crystal	space group	system	functional	remark	result
Al4Co2Ni3Ti	No. 99	-	HSE06 hybrid DFT	-	electronic DOS in a window of about ±0.4 eV centered on the Fermi energy 0.390 states/eV per atom
CGe5Si6	No. 6	tin atom occupying a germanium lattice site (SnGe) (site 2 of 5), site fraction 1/20	r2SCAN meta-GGA	-	electronic DOS in a window of about ±0.4 eV centered on the Fermi energy 0.066 states/eV per atom
Cr4InNiSe8	No. 119	-	OFR2	doubtful	electronic DOS in a window of about ±0.4 eV centered on the Fermi energy 0.365 states/eV per atom; spin polarization near the Fermi level 79.22 %; maximum spin magnetic moment on a single atom 2.994 Bohr magnetons
Al2FeRu	No. 225	-	AM05	-	electronic DOS in a window of about ±0.4 eV centered on the Fermi energy 1.002 states/eV per atom; spin polarization near the Fermi level -62.52 %; maximum spin magnetic moment on a single atom 1.138 Bohr magnetons
Ag2Au3	No. 139	-	HSE12	-	electronic DOS in a window of about ±0.4 eV centered on the Fermi energy 0.202 states/eV per atom
SnSi7C2	Cm	neutral Si vacancy (site 6 of 7), 30-atom cell	v2-sregTM	-	electronic DOS in a window of about ±0.4 eV centered on the Fermi energy 0.077 states/eV per atom
LaIrSiP	P4/nmm	-	GGA-PBEsol	-	electronic DOS in a window of about ±0.4 eV centered on the Fermi energy 0.349 states/eV per atom
Ca2InPd2	No. 15	-	DFT-LDA	-	electronic DOS in a window of about ±0.4 eV centered on the Fermi energy 0.439 states/eV per atom
AgCuInSc	No. 216	platinum atom occupying a copper lattice site (PtCu), site fraction 1/8	vdW-DF2	-	electronic DOS in a window of about ±0.4 eV centered on the Fermi energy 0.421 states/eV per atom
BaCuZnAl	R3m	Si substituting for Al, 1 in 8	N12	-	electronic DOS in a window of about ±0.4 eV centered on the Fermi energy 0.531 states/eV per atom
Ca6Mg2Sr	No. 123	neutral calcium vacancy (VCa) (site 2 of 3), supercell of 36 atoms	HSE06 hybrid DFT	-	electronic DOS in a window of about ±0.4 eV centered on the Fermi energy 0.872 states/eV per atom
GaS4Se4Ta4	No. 216	-	optB88-vdW	-	electronic DOS in a window of about ±0.4 eV centered on the Fermi energy 0.560 states/eV per atom
GeRh4TiZn2	No. 123	neutral zinc vacancy (VZn) (site 1 of 2), supercell of 32 atoms	r2SCAN+D3(BJ)	-	electronic DOS in a window of about ±0.4 eV centered on the Fermi energy 0.232 states/eV per atom
Ir3La2Ru	No. 194	indium atom occupying an iridium lattice site (InIr), with 16.7% indium	HSE06 hybrid DFT	-	electronic DOS in a window of about ±0.4 eV centered on the Fermi energy 0.552 states/eV per atom
CuSb2Ti5	No. 140	hafnium atom occupying a titanium lattice site (HfTi) (6-fold site), with 5% hafnium	r2SCAN meta-GGA	-	electronic DOS in a window of about ±0.4 eV centered on the Fermi energy 1.058 states/eV per atom
Mo3Ir	Pm-3n	Au substituting for Mo, 1 in 24	r2SCAN meta-GGA	-	electronic DOS in a window of about ±0.4 eV centered on the Fermi energy 0.883 states/eV per atom
AlN4NbW2	No. 6	neutral nitrogen vacancy (VN) (site 1 of 4), supercell of 32 atoms	HSE12	doubtful: the average over energy may be far from the value at the Fermi level itself, and can even change the other way	electronic DOS in a window of about ±0.4 eV centered on the Fermi energy 0.178 states/eV per atom
Ta3Nb2	I4/mmm	neutral Nb vacancy, 25-atom cell	GAM	-	electronic DOS in a window of about ±0.4 eV centered on the Fermi energy 1.387 states/eV per atom
AuBi2Cu5Sn4	No. 156	silver atom occupying a bismuth lattice site (AgBi) (next to 6 Cu), site fraction 1/6	optPBE-vdW	-	electronic DOS in a window of about ±0.4 eV centered on the Fermi energy 0.385 states/eV per atom
MgRhZr	No. 129	indium atom occupying a magnesium lattice site (InMg), site fraction 1/18	GGA-PBEsol	-	electronic DOS in a window of about ±0.4 eV centered on the Fermi energy 0.587 states/eV per atom
HfYZn2	No. 123	-	GGA-PBEsol	-	electronic DOS in a window of about ±0.4 eV centered on the Fermi energy 0.721 states/eV per atom
Hf2Fe3Pt	P63/mmc	Ru substituting for Fe, 1 in 18	GGA-PBEsol	doubtful	electronic DOS in a window of about ±0.4 eV centered on the Fermi energy 0.954 states/eV per atom; spin polarization near the Fermi level -1.34 %; total spin moment per cell 1.159 Bohr magnetons; maximum spin magnetic moment on a single atom 1.667 Bohr magnetons
Hf3Te	P1	S substituting for Te, 1 in 8	r2SCAN meta-GGA	-	electronic DOS in a window of about ±0.4 eV centered on the Fermi energy 0.600 states/eV per atom
Ti3NbMn4	Pmmm	Cd substituting for Mn (next to 4 Nb and 4 Ti), 25% Cd	HISS+SOC	-	electronic DOS in a window of about ±0.4 eV centered on the Fermi energy 0.472 states/eV per atom
Ti2Mn2Ir2GaSi	P-4m2	-	GGA-PBEsol	-	electronic DOS in a window of about ±0.4 eV centered on the Fermi energy 0.732 states/eV per atom; spin polarization near the Fermi level -36.68 %; maximum spin magnetic moment on a single atom 0.423 Bohr magnetons
nickel(II) telluride	No. 160	-	mBEEF	-	electronic DOS in a window of about ±0.4 eV centered on the Fermi energy 0.521 states/eV per atom
Ir6MoTa5	No. 8	two solute atoms near each other	r2SCAN+SOC	-	electronic DOS in a window of about ±0.4 eV centered on the Fermi energy 0.701 states/eV per atom
CaPd2Sb	No. 62	-	HSE06 hybrid DFT	-	electronic DOS in a window of about ±0.4 eV centered on the Fermi energy 0.223 states/eV per atom
Fe3AlSi2	P4/mmm	Cr substituting for Fe (next to 4 Al, 6 Fe and 4 Si), 1 in 12	AM05	-	electronic DOS in a window of about ±0.4 eV centered on the Fermi energy 0.597 states/eV per atom; spin polarization near the Fermi level -7.37 %; total spin moment per cell 2.739 Bohr magnetons; maximum spin magnetic moment on a single atom 1.607 Bohr magnetons
AlCu4Zr	No. 216	cadmium atom occupying an aluminum lattice site (CdAl), with 25% cadmium	DFT-LDA	-	electronic DOS in a window of about ±0.4 eV centered on the Fermi energy 0.483 states/eV per atom
MgPd4Sn2Y	No. 12	-	r2SCAN meta-GGA	-	electronic DOS in a window of about ±0.4 eV centered on the Fermi energy 0.413 states/eV per atom
AgSn2	No. 139	lead atom occupying a tin lattice site (PbSn), site fraction 1/18	r2SCAN+SOC	-	electronic DOS in a window of about ±0.4 eV centered on the Fermi energy 0.370 states/eV per atom